Simulation summary

Formula, Symmetry, Functional, Result
YNiRh₂Ga₄, R3̄m, r²SCAN, "electrons per atom (filled shells, Ga 4s) 1.1; band centre from the Fermi level (filled shells, Ga 4s) -7.28 eV; electrons per atom (filled shells, Ga 4p) 2.2; band centre from the Fermi level (filled shells, Ga 4p) -3.81 eV"
Mg₂PdAg, P4/mmm, r²SCAN, "electrons per atom (filled shells, Pd 4d) 9.7; band centre from the Fermi level (filled shells, Pd 4d) -3.16 eV; electrons per atom (filled shells, Ag 4d) 9.9; band centre from the Fermi level (filled shells, Ag 4d) -5.38 eV"